{"compound": "Co2AuCuSn4", "space_group": "P-3m1", "method": "DFT-r2SCAN", "lattice constant a [Å]": 4.044, "lattice constant c [Å]": 10.40, "density [g/cm³]": 9.618, "mean distance to the nearest neighbour [Å]": 2.574}